Simulation summary

When Mg$_9$SrZn$_2$ [I4$_1$/amd] is calculated with r²SCAN, the elastic stiffness constant C$_{11}$ is 82.2 GPa, the elastic stiffness constant C$_{12}$ is 20.2 GPa, the elastic stiffness constant C$_{13}$ is 17.2 GPa, the elastic stiffness constant C$_{33}$ is 82.7 GPa, the elastic stiffness constant C$_{44}$ is 31.0 GPa and the elastic stiffness constant C$_{66}$ is 30.2 GPa.
We ran r²SCAN+rVV10 on As$_2$CdSr$_2$ [Cmc2$_1$] and found that its elastic stiffness constant C$_{44}$ is 24.3 GPa, its elastic stiffness constant C$_{55}$ is 34.8 GPa and its elastic stiffness constant C$_{66}$ is 36.1 GPa.
When C11H10N2O5 [P-1] is calculated with r²SCAN+rVV10, the elastic stiffness constant C$_{44}$ is 6.2 GPa, the elastic stiffness constant C$_{55}$ is 13.3 GPa, the elastic stiffness constant C$_{66}$ is 3.9 GPa, the elastic stiffness constant C$_{14}$ is 4.8 GPa, the elastic stiffness constant C$_{15}$ is 2.8 GPa and the elastic stiffness constant C$_{16}$ is 1.3 GPa.
When AgCoF$_6$Sc [P$\bar{3}$1c] is calculated with r²SCAN+U, the elastic stiffness constant C$_{11}$ is 105 GPa, the elastic stiffness constant C$_{12}$ is 66.1 GPa, the elastic stiffness constant C$_{13}$ is 40.0 GPa, the elastic stiffness constant C$_{33}$ is 42.8 GPa, the elastic stiffness constant C$_{44}$ is 13.8 GPa and the elastic stiffness constant C$_{15}$ is 4.8 GPa.
We ran r²SCAN on CaZn [Pnma] and found that its elastic stiffness constant C$_{11}$ is 36.3 GPa, its elastic stiffness constant C$_{12}$ is 35.3 GPa, its elastic stiffness constant C$_{13}$ is 24.5 GPa, its elastic stiffness constant C$_{22}$ is 55.0 GPa, its elastic stiffness constant C$_{23}$ is 27.8 GPa and its elastic stiffness constant C$_{33}$ is 50.0 GPa.
We ran r²SCAN on Y2Ru2Ga2C [C2/m] and found that its elastic stiffness constant C$_{44}$ is 79.3 GPa, its elastic stiffness constant C$_{55}$ is 58.0 GPa, its elastic stiffness constant C$_{66}$ is 47.6 GPa, its elastic stiffness constant C$_{15}$ is 24.9 GPa, its elastic stiffness constant C$_{25}$ is 12.7 GPa and its elastic stiffness constant C$_{35}$ is -11.8 GPa.
When Mg(H$_2$PO$_4$)$_2$·2H$_2$O [P2$_1$/c] is calculated with r²SCAN+rVV10, the elastic stiffness constant C$_{11}$ is 80.5 GPa, the elastic stiffness constant C$_{12}$ is 37.8 GPa, the elastic stiffness constant C$_{13}$ is 25.1 GPa, the elastic stiffness constant C$_{22}$ is 104 GPa, the elastic stiffness constant C$_{23}$ is 46.4 GPa and the elastic stiffness constant C$_{33}$ is 94.6 GPa.
We ran r²SCAN+rVV10 on BiSi$_2$Te$_3$Y$_6$ [C2/m] and found that its elastic stiffness constant C$_{11}$ is 140 GPa, its elastic stiffness constant C$_{12}$ is 22.8 GPa, its elastic stiffness constant C$_{13}$ is 28.4 GPa, its elastic stiffness constant C$_{22}$ is 121 GPa, its elastic stiffness constant C$_{23}$ is 55.2 GPa and its elastic stiffness constant C$_{33}$ is 113 GPa.